Computed values

amorphous In-Ga-Zn-O (In:Ga:Zn = 1:1:4), O atom (neighbours Ga at 1.90 Å (which has 4 O), Ga at 1.91 Å (4 O), Zn at 1.95 Å (4 O), Zn at 2.27 Å (4 O); 1.59 Å from the defect) at an O vacancy (charge +2; the missing O was bonded to 1 In, 1 Ga and 2 Zn; nearest metals Zn at 2.1 Å, Zn at 2.3 Å, Ga at 2.3 Å, In at 2.6 Å and Ga at 2.9 Å) by HSE06 on r2SCAN geometries (remark: such values missed their lab check; a learned potential made the glass) -> ¹⁷O NMR quadrupolar coupling parameter C_Q -2.66 MHz, electric-field-gradient (EFG) asymmetry η 0.78
adsorbate-free W (110) facet, surface W atom (bonded to 10 W, and to P of the adsorbate; level with the adsorbate-free surface's top heavy atom; one of 3 alike) beside reacted PCl3 (split into P (on W) and 3 × Cl (on W)), coverage = 0.88/nm2 by r2SCAN on r2SCAN+rVV10 geometries (remark: other products may be lower) -> initial-state Bader charge of W (no core hole) 0.14 e, final-state Bader charge of W, including the core-hole charge -0.47 e, spread of the W 4f7/2 initial-state shifts across like atoms (highest minus lowest) 0.17 eV
α-alumina, ($\mathrm{La_{Al}}$ + $\mathrm{C_{O}}$) complex, charge +1, spin 1/2, about C1 symmetry, nucleus: O with 3 Al at 1.82 to 2.14 Å, 2.35 Å from the atom with the most spin by r2SCAN on HSE06 geometries (remark: this charge is never the stable one; in a test radical the isotropic part was over 25% off the all-electron value) -> isotropic part of the ¹⁷O hyperfine tensor -92.7 MHz, A$_{dip}$(¹⁷O) (A∥ = A$_{iso}$ + 2A_dip) -21.2 MHz
α-cristobalite SiO$_{2}$(101) surface with 4.9 single silanol groups per nm², band of the Si-O stretch of OH bonded to Si (mixed with the motion of the slab's own bonds; the higher in wavenumber of 2 such; one mode per cell) at the reacting site after the step O-Ru(C5H5)* + H2O → O-Ru(OH)* + CpH (earlier: RuCp2 binds at O-H and loses Cp as CpH), computational cell 1.6 nm² in area by DFT-PBEsol (remark: such values missed their lab check in r2SCAN+rVV10; the product may have lower forms) -> vibrational frequency in the harmonic approximation 1017 cm⁻¹